PBEsol gives Cd substituting for Pt in PtTe2 (P-3m1) (1 in 9) a density of states within about 0.4 eV of the Fermi level of 0.431 states/eV per atom.
r²SCAN+D3(BJ) predicts that S-site As (site 3 of 4) in Hf3NbS8 (P-3m1) (substitution level 1/24) has a density of states within about 0.4 eV of the Fermi level of 0.340 states/eV per atom.
PBEsol predicts that Sc-site Bi (12-fold site) in Sc3AsTe (P21/m) (substitution level 1/18) has a density of states within about 0.4 eV of the Fermi level of 0.769 states/eV per atom.
HSE06 gives Ga-site Hg (next to 3 Pd, 2 Pt and 6 Ti) in Ti2PtPdGa2 (P-6m2) (12.5% Hg doping) a density of states within about 0.4 eV of the Fermi level of 0.467 states/eV per atom.
PBEsol predicts that LuPo (Fm-3m) has a density of states within about 0.4 eV of the Fermi level of 0.701 states/eV per atom.
r²SCAN predicts that Ti-site Zn (3-fold site) in Ti8C5 (R-3m) (substitution level 1/16) has a density of states within about 0.4 eV of the Fermi level of 0.479 states/eV per atom.
HSE06 predicts that a neutral missing Sn atom (site 3 of 4) in CdSn7O8 (Pmm2) (32-atom simulation cell) has a density of states within about 0.4 eV of the Fermi level of 0.103 states/eV per atom.
OFR2 gives Sn-site Sb (next to 2 Bi, 6 Sc and 4 Sn) in Sc2Sn3Bi (I41/amd) (substitution level 1/12) a density of states within about 0.4 eV of the Fermi level of 0.457 states/eV per atom.
r²SCAN gives Ni-site Au (site 3 of 3) in CoPdNi6 (Cmmm) (substitution level 1/24) a density of states within about 0.4 eV of the Fermi level of 0.975 states/eV per atom, a spin polarisation near the Fermi level of -70.90 %, a net spin moment of the cell of 26.06 μB and a largest spin moment on one atom of 2.009 μB.
PBEsol predicts that Mg-site Cd (10-fold site) in Mg5YPt (Cmcm) (substitution level 1/30) has a density of states within about 0.4 eV of the Fermi level of 0.483 states/eV per atom.
HSE06 gives La5Ir2Sn (Fmmm) a density of states within about 0.4 eV of the Fermi level of 0.783 states/eV per atom.
MS-B86bl predicts that a neutral Pd-on-Te antisite (site 2 of 8) in HfPtPd2Te8 (P3m1) (36-atom cell) has a density of states within about 0.4 eV of the Fermi level of 0.373 states/eV per atom.